First-principles data

With r2SCAN+rVV10, we obtain for Si2Cl6-adsorbed hydroxylated α-Al2O3 (0001) surface, 15.3 bridging OH groups/nm² (adsorbed without dissociation, 0.73/nm²) (remark: partly dissociated, with a bond stretched by over 18%; a bond of the surface opens) a surface preparation energy (distortion to the adsorption geometry) of 4.04 eV, a deformation energy of the adsorbate of 4.16 eV, an interaction energy of the strained adsorbate and surface in the distortion/interaction analysis of -9.13 eV and a ΔEc,nl on adsorption (nonlocal dispersion term) of -0.65 eV.

Calculations on SiMe3(NMe2) adsorbed on amorphous SiO2 with 4.1 OH per nm² (adsorbed without dissociation, 0.69/nm²) with r2SCAN+rVV10 (remark: one small patch, and a learned potential made the glass; the surface is metastable, as it has a lower form) yield a surface preparation energy (distortion to the adsorption geometry) of 0.34 eV, a deformation energy of the adsorbate of 0.09 eV, an interaction energy of the strained adsorbate and surface in the distortion/interaction analysis of -1.51 eV and a ΔEc,nl on adsorption (nonlocal dispersion term) of -0.40 eV.